Simulation summary

At the r2SCAN+rVV10 level, the reaction O-H* + Ru(EtCp)2 → O-Ru(EtCp)* + EtCpH (Ru(EtCp)2 = bis(ethylcyclopentadienyl)ruthenium) at a full inhibitor layer of butyl(dimethylamino)dimethylsilane (bound by SiMe2(nBu)(NMe2) + H* → SiC6H15* + C2H7N; 0.7 per nm²) on methyl-terminated amorphous SiO2 with residual OH (2.8 Si-CH3 and 1.4 OH per nm²), a model of SiOCH (1.45 nm² of surface per supercell) (remark: not checked against measurements; one patch of a glass that a learned potential made; the slab may have a lower form) shows a transition-state energy relative to the separated reactants of 2.02 eV, an activation barrier from the adsorbed state of 2.72 eV, a change in transition-state energy due to the inhibitor (inhibited − uninhibited, most favorable site on each) of 0.84 eV, an E(adsorbed products) − E(separated reactants) of 1.15 eV and a ΔE, separated reactants → separated products of 2.79 eV.